{"compound": "Lu2Te3", "space_group": "Fddd", "system": "(100) slab, 8.4 Å thick film", "method": "PBEsol", "electron affinity [eV]": 4.14}
{"compound": "Rb2Cd2SSe2", "space_group": "C2/m", "system": "(110) surface, 4.1 Å film", "method": "PBEsol", "electron affinity [eV]": 2.28}
{"compound": "Ba2HfOS3", "space_group": "Immm", "system": "(010) slab, 12.4 Å thick film", "method": "HSEsol", "electron affinity [eV]": 2.57}
{"compound": "SrSnS2", "space_group": "P21/m", "system": "(010) slab, 6.2 Å thick film", "method": "EV93", "electron affinity [eV]": 3.25}
{"compound": "weissbergite (TlSbS2)", "system": "(100) slab, 8.6 Å thick film", "method": "PBEsol", "electron affinity [eV]": 3.93}
{"compound": "WSTe", "system": "sheet", "method": "rev-vdW-DF2", "electron affinity [eV]": 3.84}
{"compound": "KTlAu2Te2", "space_group": "P-3m1", "system": "(11-20) surface, 11.6 Å film", "method": "PBEsol", "electron affinity [eV]": 3.81}
{"compound": "In2Ga2P3As", "space_group": "Cm", "system": "(010) surface, 6.0 Å film", "method": "r2SCAN", "electron affinity [eV]": 4.34}
{"compound": "KMnCl3", "space_group": "P4/mbm", "system": "(100) surface, 3.4 Å film", "method": "HSE06+SOC", "remark": "not the ground state", "electron affinity [eV]": 2.45}
{"compound": "NaGeBiTe3", "space_group": "P3m1", "system": "(11-20) slab, 6.5 Å thick film", "method": "HISS", "electron affinity [eV]": 4.03}
{"compound": "Cd3Zn2Se2Te3", "space_group": "R3m", "system": "(11-20) slab, 6.5 Å thick film", "method": "r2SCAN", "electron affinity [eV]": 3.71}
{"compound": "Hf3S2SeTe3", "space_group": "R3", "system": "sheet, thickness 1 layer", "method": "HSEsol", "remark": "doubtful", "electron affinity [eV]": 4.63}
{"compound": "In4GaNAs4", "space_group": "I-4", "system": "(100) surface, 13.6 Å film", "method": "LDA", "electron affinity [eV]": 4.40}
{"compound": "Cu2InAlTe4", "space_group": "I-4", "system": "(100) slab, 9.1 Å thick film", "method": "HISS+SOC", "electron affinity [eV]": 3.54}
{"compound": "Bi2Sb2Se3Te3", "system": "Sb_Te[0] center (6-fold site) in a sheet, calculated in a cell of 20 atoms", "method": "HSE06", "electron affinity [eV]": 5.05}
{"compound": "Rb2PdH2", "space_group": "I4/mmm", "system": "(110) slab, 9.0 Å thick film", "method": "r2SCAN", "electron affinity [eV]": 1.57}
{"compound": "TiSiC2", "space_group": "P3m1", "system": "(11-20) slab, 8.1 Å thick film", "method": "WC", "electron affinity [eV]": 3.11}
{"compound": "YZrHCl", "space_group": "R3m", "system": "(11-20) slab, 7.0 Å thick film", "method": "PBEsol", "electron affinity [eV]": 2.86}
{"compound": "CuSbS2", "space_group": "C2/c", "system": "(001) slab, 5.3 Å thick film", "method": "HSE06", "remark": "doubtful", "electron affinity [eV]": 4.35, "lab value": "CuSbS2 (Pnma): electron affinity = 3.43 eV (XPS)"}
{"compound": "AlSCl", "space_group": "P3m1", "system": "sheet, 3L", "method": "rev-vdW-DF2", "remark": "doubtful", "electron affinity [eV]": 7.16}
{"compound": "Ga4SiO8", "space_group": "C2/m", "system": "(001) surface, 15.1 Å film", "method": "PBEsol", "electron affinity [eV]": 5.52}
{"compound": "SrHN", "space_group": "Cmcm", "system": "(110) slab, 12.0 Å thick film", "method": "PBEsol", "electron affinity [eV]": 1.73}
{"compound": "In2AlPAs2", "space_group": "I-4m2", "system": "(100) slab, 8.3 Å thick film", "method": "HSE06", "electron affinity [eV]": 3.74}
{"compound": "La2WN4", "space_group": "Fddd", "system": "(001) surface, 16.4 Å film", "method": "r²SCAN+SOC", "electron affinity [eV]": 3.55}
{"compound": "SrZn2P2", "space_group": "I4/mmm", "system": "(100) slab, 11.7 Å thick film", "method": "HISS", "electron affinity [eV]": 3.33}
{"compound": "Hg2SiS4", "space_group": "I-42m", "system": "(100) slab, 8.7 Å thick film", "method": "HSEsol", "electron affinity [eV]": 4.15}
{"compound": "In5N3P2", "space_group": "R3m", "system": "(11-20) slab, 5.6 Å thick film", "method": "HSE06", "electron affinity [eV]": 4.36}
{"compound": "AgCuS", "space_group": "Pnma", "system": "(100) slab, 7.9 Å thick film", "method": "sX-LDA", "electron affinity [eV]": 3.36}
{"compound": "Al2BP2As", "space_group": "P3m1", "system": "(11-20) slab, 3.7 Å thick film", "method": "PBEsol+D3(BJ)", "electron affinity [eV]": 3.82}
{"compound": "CsSnSb", "space_group": "P63mc", "system": "(11-20) slab, 6.7 Å thick film", "method": "WC", "electron affinity [eV]": 1.84}
{"compound": "AuGaS2", "space_group": "Cc", "system": "(010) surface, 12.6 Å film", "method": "PBEsol", "electron affinity [eV]": 4.26}
{"compound": "Cd3S2Te", "space_group": "P63mc", "system": "(10-10) slab, 3.7 Å thick film", "method": "r2SCAN", "electron affinity [eV]": 3.54}